rev-vdW-DF2 gives the band of the O-H stretch of weakly hydrogen-bonded OH bonded to Ga (one mode per cell) at the reacting site before the step O-H* + SiH3(NiPr2) → O-SiH3* + HNiPr2 on amorphous InGaZnO₄ surface model (OH coverage = 6.9 nm⁻²) (cell area 1.2 nm²) (remark: one small patch, and a learned potential made the glass) a mean length of the stretching bonds of 0.974 Å.
rev-vdW-DF2 gives the band of the Si-B stretch of BH3 bonded to Si (one mode per cell) at the reacting site after the step B2H6(g) → BH3* + BH3(g) (at two neighbouring top atoms (bare Si and bare Si)) on Si(111) slab with H atoms on the remaining surface sites (cell area 1.2 nm²) (remark: the product may have lower forms) a mean length of the stretching bonds of 2.036 Å.
r2SCAN+rVV10 predicts that the band of the Si-O stretch of OH bonded to Si (one mode per cell) at the reacting site after the step O-H* + SiMe3Cl → O-SiMe2Cl* + CH4 on amorphous SiO₂ surface model (OH coverage = 4.1 nm⁻²) (cell area 1.5 nm²) (remark: one small patch, and a learned potential made the glass; the product may have lower forms) has a mean length of the stretching bonds of 1.630 Å and a Cartesian force constant between the bond's two atoms (along the bond) of 25.8 eV/Å².
r2SCAN+rVV10 gives the band of the C-C stretch of CH bonded to two C and Rh (mixed with the bend of CH bonded to two C and Rh; the highest in wavenumber of 3 such; 2 modes per cell) at the reacting site after the step RuCp2 → Ru(C5H5)* + C5H5* on bare Rh(111) (1.0 nm² cell) (remark: the product may have lower forms) a mean length of the stretching bonds of 1.459 Å, a Cartesian force constant between the bond's two atoms (along the bond) of 22.9 eV/Å² and a share of the named motion in the band of 58 %.
DFT (PBEsol) gives the band of the Hf-Cl stretch of Cl bonded to Hf (mixed with the Cu-O stretch of O bonded to three Cu and Hf; one mode per cell) at the reacting site after the step HfCl4 → HfCl3* + Cl* on bare Cu2O(111) (1.2 nm² cell) (remark: another termination may be more stable; the product may have lower forms) a mean length of the stretching bonds of 2.346 Å.
r2SCAN+rVV10 predicts that the band of the Ti-Cl stretch of Cl bonded to Ti (one mode per cell) at the reacting site after the step TiCl4 → TiCl3* + Cl* on Ru(0001), with a quarter layer of O in hcp hollows (2×2) (1.0 nm² cell) (remark: the product may have lower forms) has a mean length of the stretching bonds of 2.212 Å, a Cartesian force constant between the bond's two atoms (along the bond) of 13.4 eV/Å² and a share of the named motion in the band of 76 %.
DFT (PBEsol) gives the band of the Si-Si stretch of SiH2 bonded to C and Si (mixed with the motion of the slab's own bonds; one mode per cell) at the reacting site after the step SiH3CH3(g) → SiH2CH3* + H* (at the two atoms of one dimer (bare Si and bare Si)) on clean Si0.5Ge0.5(001)-2×1 (2.5 nm² cell) (remark: the product may have lower forms) a mean length of the stretching bonds of 2.343 Å.
r2SCAN+rVV10 gives the band of the antisymmetric Si-C stretch of CH3 bonded to Si (mixed with the rock of CH3 bonded to Si; skeletal bend at Si bonded to two C and two N; the higher in wavenumber of 2 such; one mode per cell) at the reacting site after the step N-H* + SiMe2(NMe2)2 → N-SiMe2(NMe2)* + HNMe2 on β-Si₃N₄(0001) with 6.0 NH₂/nm² and 6.0 NH/nm² (cell area 1.5 nm²) (remark: the product may have lower forms) a mean length of the stretching bonds of 1.870 Å, a Cartesian force constant between the bond's two atoms (along the bond) of 14.4 eV/Å² and a share of the named motion in the band of 40 %.